formula	symmetry	functional	remark	formation enthalpy [eV/atom]
BiNbN2Cl2	Cmmm, no. 65	RPBE	-	-0.2
Ba3HfO5	I4/mcm, no. 140	LDA	-	-3.2
Cd5Ga3	R-3m, no. 166	PBE	doubtful: it includes the strain energy of another functional's geometry	0.1
SrSnS3	Pnma, no. 62	r2SCAN	doubtful: it includes the strain energy of another functional's geometry	-1.2